{"formula": "tetragonal LaPdGa5", "sg": "P4/mmm", "xc": "PBEsol", "elastic constant C44 [GPa]": 42.64, "Poisson's ratio (Hill average)": 0.263, "longitudinal speed of sound in a polycrystal [km/s]": 4.447, "transverse speed of sound in a polycrystal [km/s]": 2.520, "elastic Debye temperature [K]": 310.9}
{"formula": "tetragonal lead diselenide (PbSe2)", "sg": "I4/mcm", "xc": "PBEsol", "elastic constant C44 [GPa]": 27.99, "Poisson's ratio (Hill average)": 0.327, "longitudinal speed of sound in a polycrystal [km/s]": 3.260, "transverse speed of sound in a polycrystal [km/s]": 1.654, "elastic Debye temperature [K]": 186.1}
{"formula": "rhombohedral Co3PdSi4", "sg": "R3", "xc": "PET-OMat-S (machine-learned potential)", "elastic constant C44 [GPa]": 77.34, "Poisson's ratio (Hill average)": 0.318, "longitudinal speed of sound in a polycrystal [km/s]": 6.640, "transverse speed of sound in a polycrystal [km/s]": 3.432, "elastic Debye temperature [K]": 504.0}
{"formula": "MgTiIrGa", "sg": "F-43m", "xc": "PBEsol", "elastic constant C44 [GPa]": 116.2, "Poisson's ratio (Hill average)": 0.332}
{"formula": "tetragonal Ba4BiTe2I", "sg": "I4/mmm", "xc": "PET-OMAD-S (machine-learned potential)", "elastic constant C44 [GPa]": 7.31, "Poisson's ratio (Hill average)": 0.279, "longitudinal speed of sound in a polycrystal [km/s]": 2.837, "transverse speed of sound in a polycrystal [km/s]": 1.572, "elastic Debye temperature [K]": 148.6}
{"formula": "tetragonal Hf3Ru2Pt", "sg": "P4/mmm", "xc": "PET-OMat-S (machine-learned potential)", "elastic constant C44 [GPa]": 65.16, "Poisson's ratio (Hill average)": 0.347, "longitudinal speed of sound in a polycrystal [km/s]": 4.277, "transverse speed of sound in a polycrystal [km/s]": 2.071, "elastic Debye temperature [K]": 266.8}
{"formula": "TaNbSi3C5", "sg": "P3m1", "xc": "HSE06", "elastic constant C44 [GPa]": 71.31, "Poisson's ratio (Hill average)": 0.276, "longitudinal speed of sound in a polycrystal [km/s]": 7.899, "transverse speed of sound in a polycrystal [km/s]": 4.393, "elastic Debye temperature [K]": 639.0}
{"formula": "NbRu5Al4", "sg": "P4/mmm", "xc": "PET-OMat-S (machine-learned potential)", "elastic constant C44 [GPa]": 100.8, "Poisson's ratio (Hill average)": 0.286, "longitudinal speed of sound in a polycrystal [km/s]": 6.339, "transverse speed of sound in a polycrystal [km/s]": 3.470, "elastic Debye temperature [K]": 476.4}